DFT results

TaNbRu2 (P4/mmm) / PET-OMat-S (machine-learned potential) / elastic stiffness constant C44 68.56 GPa / polycrystalline Poisson's ratio ν (Hill average) 0.350 / longitudinal acoustic velocity (polycrystalline average) 5.160 km/s / aggregate shear-wave velocity VS 2.477 km/s / Debye temperature derived from elastic moduli 327.9 K